Task: estimate the LAK result for BaLa2In2S7 (Pbam).
Answer: lattice parameter a 11.842 angstrom, unit cell dimension b 12.704 angstrom and c 4.125 angstrom